{"compound": "Y3RuGe2", "space_group": "Pnma", "system": "(201) surface", "method": "DFT-PBEsol", "WF [eV]": 3.67}
{"compound": "ZrNbTc", "space_group": "P4/nmm", "method": "phonons alone in PBEsol, at 300 K", "electron mean free path at 300 K [nm]": 6.4}
{"compound": "Nb3N2", "space_group": "R-3c, #167", "method": "DFT-r2SCAN", "theoretical density [g cm⁻³]": 8.20, "formation energy with respect to competing phases [meV per atom]": 34, "cohesive energy Ec [eV atom⁻¹]": 6.91, "total DOS at the Fermi energy [per eV per atom]": 0.51}
{"compound": "ordered Mg0.75Cd0.25S", "space_group": "P-43m, #215", "method": "DFT-r2SCAN", "clamped-ion permittivity ε∞ computed with the r2SCAN functional": 4.13}
{"compound": "InGeSe3", "space_group": "P-31m", "method": "r2SCAN+rVV10", "net magnetic moment μ [Bohr magnetons per atom]": 0.00}
{"compound": "RhSbS", "space_group": "P213, #198", "method": "QSGW with the vertex", "quasiparticle band gap from QSGW including vertex corrections [eV]": 1.38, "smallest direct gap in vertex-corrected quasiparticle self-consistent GW [eV]": 1.71}
{"compound": "Co6Si2B", "space_group": "P-62m", "method": "r2SCAN+DMFT at 600 K with a fixed double counting", "remark": "with mostly assumed scattering", "electronic contribution to the thermal conductivity of the paramagnetic phase at 600 K (DMFT) [W/mK]": 22.0}
{"compound": "Na2Sr2Si5O13", "space_group": "P-1, #2", "method": "DFT-r2SCAN", "E_form [eV atom⁻¹]": -3.00}